RPBE predicts that Zn diffusion along the coincidence interface of Cu(001) with TiN(001) (commensurate 13:9 interface supercell, rotated 33.7°, TiN strained 1.5%/1.5%) (remark: the same calculation in r2SCAN missed its lab check; an idealized interface) has a diffusion activation energy along [110], including any defect formation of 0.85 eV, a diffusion activation energy along [-110], including any defect formation of 0.85 eV, an activation energy difference relative to bulk diffusion, along the easiest direction of -0.79 eV and an activation energy in the easiest direction minus the bulk value, plus the segregation energy of -0.90 eV.
r2SCAN predicts that Ti migration by the interstitial mechanism in CaF2 (Fm-3m) (path: the lowest for long-range travel, charge +2) (remark: the supercell may bias an open shell's anisotropy; not checked against measurements) has a lowest eigenvalue of the saddle-point elastic dipole tensor relative to the orientation-averaged ground state (positive for lattice expansion) of -0.2 eV, a middle eigenvalue of ΔP = P_saddle − ⟨P_ground state⟩, with ⟨ ⟩ the average over orientations (positive for lattice expansion) of 6.3 eV and a largest principal value of the saddle-point elastic dipole tensor relative to the orientationally averaged ground-state dipole tensor (positive for lattice expansion) of 13.2 eV.
G0W0 from r2SCAN + r2SCAN relaxation energies predicts that an interstitial nickel atom (Ni(i)) in cubic Zn4SeS3 (P-43m, #215) (ordered alloy) (remark: a lower state may be missing; less sure for a partly filled d or f shell; the host's gap may be too narrow; not converged with the cell's size; not checked against measurements) has an E(+1/0) - E_VBM of 2.04 eV.
PBEsol ΔSCF on r2SCAN+rVV10 geometries gives a Ta atom (bonded to 5 N, and to As of the surface) of intact adsorbed Ta(NMe2)5 on clean GaAs(110) (areal coverage of 0.74 per square nanometer) (remark: its lab check passed, but had no case like this; its calibration, in a metal, may not carry over; less sure for a transition metal in a compound) an EB(Ta 4f7/2) (adsorbate-free surface E_vac = 0, calibrated to one experimental line) of 29.15 eV.
r2SCAN molecular dynamics predicts that one impact of a neutral 15 eV Ar atom on freestanding monolayer h-BN (normal incidence, aimed 0.1 Å from the highest B atom, on a line passing 0.10 Å from an B at the top and 1.38 Å from an N at the top, slab at 0 K, depths below the host's highest atom, negative above it) (remark: one trajectory, not a mean) has a potential energy change at 1.3 fs of -0.03 eV, a potential energy change at 8.9 fs of 0.10 eV, a potential energy change at 16.6 fs of 1.30 eV, a potential energy change at 26.2 fs of 6.92 eV, a potential energy change at 29.8 fs of 8.72 eV and a potential energy change at 61.9 fs of 8.25 eV.
HSE06 ΔSCF on r2SCAN geometries predicts that a vacancy–niobium defect pair (V(O)–Nb(Zr)) in monoclinic zirconium oxide (P21/c, #14) (charge +1, on the O site with 3 Zr at 2.05 to 2.16 Å, atom: Zr with 6 O at 2.03 to 2.27 Å, 2.1 Å from the defect) (remark: such values missed their lab check, which had only other elements) has an EB(Zr 3d) − EB(Zr 3d, perfect crystal) of -0.60 eV.
r2SCAN + Landauer transport gives W-for-Al substitution at the Σ11 (113)[1-10] STGB of L1₂-ordered Al3Sc (boundary loaded with 0.9 solute atoms per nm²) (remark: this method missed its lab check on pure metals' clean boundaries; may not be converged) a ΔRA relative to the clean boundary of -0.080 fΩ m², a specific resistance of 1.66 fΩ m², a mean electron reflectivity of 48.7 % and a specific Landauer conductance (per unit area) of 0.2931 ×10¹⁵ S/m².
r2SCAN+rVV10 gives the reaction GaMe3 → GaMe2* + Me* (dissociative adsorption) on clean TiN(100) (lateral cell area of 1.16 nm²) (remark: not checked against measurements; its electronic state is in doubt) an E_ads of the unreacted molecule (negative = bound) of -1.57 eV and a product energy referenced to the separated reactants of -0.91 eV.
PBEsol predicts that Ga at the Cu(111)/β-Si3N4(0001) coincidence interface (1 solute per 0.50 nm², 9:1 surface unit cell match, twist angle 0°, Si3N4 strain -0.3% and -0.3%) (remark: the same calculation in r2SCAN missed its lab check; an idealized interface, with no sites tried inside the Si3N4; the fracture surfaces are metastable; the conductor would break within itself first) has a free-surface minus interface segregation energy per solute atom (Rice-Wang, negative = embrittling), with the solute on the Cu fracture surface of -0.38 eV.
optB86b-vdW on r2SCAN geometries gives La dissolved in trigonal niobium subnitride (P-31m, #162) (chemical potentials bounded by the elemental phases or spontaneous vacancy formation, competing compounds not considered) (remark: the same calculation in r2SCAN missed its lab check) an equilibrium activation energy Q for diffusion via Nb vacancies in the Nb-rich limit, measured from its lowest-energy site of 5.82 eV and an activation energy for Nb-vacancy-mediated diffusion at equilibrium under N-rich conditions, referenced to the most stable site of 4.25 eV.
r2SCAN+rVV10 on rescaled r2SCAN geometries predicts that Cl trapped at a vacancy in V (Im-3m) (vacancies in equilibrium, under 1 bar of Cl2, if no compound forms) (remark: not checked against measurements; run without spin, though r2SCAN would give the crystal moments) has a base-10 logarithm of the solid solubility of chlorine at 100 °C in atoms per matrix atom of -14.2, a base-10 logarithm of the solid solubility of chlorine at 400 °C in atoms per matrix atom of -9.3 and a base-10 logarithm of the solid solubility of chlorine at 800 °C in atoms per matrix atom of -6.9.
r2SCAN predicts that an O atom (bonded to 3 In and 1 Ga at 1.89 to 2.25 Å) in a-InGaO (In:Ga = 3:1) (pristine, quenched model 5) (remark: such values missed their lab check; a learned potential made the glass) has a ¹⁷O C_Q of 1.15 MHz and a quadrupolar asymmetry of 0.11.
HSE06 on r2SCAN geometries predicts that an O atom (bonded to 2 In and 2 Ga at 1.96 to 2.26 Å) in a-InGaO (In:Ga = 1:2) (pristine, quenched model 3) (remark: such values missed their lab check; a learned potential made the glass) has a ¹⁷O C_Q of 4.14 MHz.
r2SCAN gives an O atom (bonded to 3 In and 2 Zn; 3.06 Å from the defect) at an O vacancy holding one H (charge -1; as H on metal; the missing O was bonded to 1 In and 3 Zn; nearest metals Zn at 1.9 Å, Zn at 2.1 Å, Zn at 2.1 Å, In at 2.2 Å and Zn at 3.1 Å) in a-InZnO (In:Zn = 1:3) (remark: not checked against measurements; a learned potential made the glass; it may ionize in a larger cell; metals trap two of the electrons, and in HSE06 such forms are almost never as stable as charge +1; without the cell's charged background, about 0.2 eV higher per unit of positive charge; with the core hole its sign may differ) an O 1s binding energy shift in the initial-state approximation, relative to the O mean in the pristine film of 0.17 eV and an initial-state oxygen 1s core-electron binding energy minus that of the same atom without the defect of 0.02 eV.
r2SCAN gives monoclinic (P21/c) HfO2 with Ho on 12.5% of the cation sites and compensating vacancies on 3.12% of the O sites (stress-free, one quasi-random Hf28Ho4O62 cell) a one third of the trace of the static dielectric tensor at fixed strain of 17.5, a smallest eigenvalue of the static εr tensor at zero strain change of 15.1, a middle principal static relative permittivity at fixed strain of 17.9 and a maximum principal static dielectric constant, strain-clamped of 19.5.
RPBE//rev-vdW-DF2 gives Ru(acac)3* → Ru(acac)2* + acac* on H-precovered Ru(10-15) (8.9 H/nm²) (1.69 nm² cell, acac: acetylacetonate) a transition-state energy relative to the gas-phase reactant of 1.38 eV and a change in transition-state energy from the clean surface, with both energies relative to the gas of 1.86 eV.